Compound & Symmetry & Case & Theory & Remark & Result \\
\hline
Sc6Ag5Sn & - & (001) surface slab, ≈7-Å-thick layer, film plane {110} in the underlying cubic frame & HSEsol & - & work function 3.75 eV \\
VGe & P213 & (001) face, thickness t = 9.6 Å & rMS-RPBEl & - & average DOS within approximately ±0.2 eV of the Fermi level 0.546 states/eV per atom \\
PdNi3 & C2/m & (010) surface, 5.2 Å film & HSE06 hybrid DFT & doubtful: the cells may be in different spin or electronic states, so their differences needn't come from the stated change & work function 4.06 eV \\
La5YIn6 & Immm & (001) face, thickness t = 8.2 Å & PET-OMat-S (machine-learned potential) & - & surface energy σ 0.71 J m-2 \\
Co3Ni5 & Cmmm & - & PBEsol+SOC & - & calculated bandgap energy 0.00 eV \\
Y2HfGa2 & P4/mbm & - & HSE12s & doubtful & average DOS within approximately ±0.2 eV of the Fermi level 0.455 states/eV per atom \\
Ag5Al7 & Pm & cadmium substituting for silver (site 1 of 4), 1/10 substitution & GAM & - & energy of substitution 0.34 eV \\
MoNi2Si3 & Pmc21 & - & DFT-LDA & - & average DOS within approximately ±0.4 eV of the Fermi level 0.271 states/eV per atom \\
Ag4Zn & C2/m & (100) face, thickness t = 9.5 Å & r2SCAN meta-GGA & - & average nearest-neighbor distance ⟨d_NN⟩ 2.788 Å; vertical distance between the film's topmost and bottommost nuclei 8.773 Å; minimum nearest-neighbour distance 2.765 Å \\
Rb3NbSeTe3 & R3m & - & r2SCAN meta-GGA & - & lattice constant a 12.62 Å; cell length c 7.332 Å \\
InGa7As2Sb6 & P1 & neutral vacant antimony site (site 2 of 6), 32-atom supercell & HSE06 hybrid DFT & - & calculated gap between the highest occupied and lowest unoccupied levels 0.000 eV \\
MAX-phase Ti2GaC & - & nitrogen substituting for carbon, 1/8 substitution & PET-OMat-S (machine-learned potential) & - & energy of substitution -1.88 eV \\
Be2CdSe3 & Fdd2 & (010) face, thickness t = 5.8 Å & DFT (PBEsol) & - & conduction band minimum below the vacuum level 3.61 eV \\
BiRhF6 & R-3 & antimony substituting for bismuth, 1/4 substitution & r2SCAN meta-GGA & doubtful & energy of substitution 0.85 eV \\
wolframite-type MgWO4 & P2/c & As substituting for W, 1 in 8 & HSE06 hybrid DFT & doubtful: two programs disagree under PBEsol & energy of substitution 6.36 eV \\
NaLi2WO3F3 & R3 & - & DFT (PBEsol) & - & speed of sound (shear waves, polycrystal) 2.553 km s⁻¹; θ_D^el 376.3 K \\
K2AgCoH6 & P-3m1 & (11-20) face, thickness t = 11.2 Å & HISS & - & calculated bandgap energy 3.66 eV \\
Ta3Nb2Fe & Cmmm & (010) face, thickness t = 13.5 Å & r2SCAN meta-GGA & - & work function 4.65 eV \\
CaAl2Te4 & I422 & - & DFT (PBEsol) & - & mean atomic volume 30.3 Å3/atom \\
Ag2CO3 & P21/m & Co substituting for C, 1 in 6 & HSE06 hybrid DFT & doubtful: it includes the strain energy of another functional's geometry & energy of substitution 3.23 eV \\
Ir4InSe8 & I-4m2 & Pt substituting for Ir, 1 in 8 & r2SCAN meta-GGA & - & energy of substitution -0.49 eV \\
Ge3Te4 & R-3m & 2D form, 2-layer & rVV10 & doubtful & energy of cleavage 0.49 J m-2 \\
Y3Mn2Ge7 & P2/m & - & PBEsol+DMFT & - & max. long-lived d moment (PM state) 0.478 μ_B; largest unscreened (instantaneous) d-shell local moment 1.996 μ_B \\
Cd4SeTe3 & Amm2 & - & DFT-LDA & - & mean atomic volume 32.0 Å3/atom \\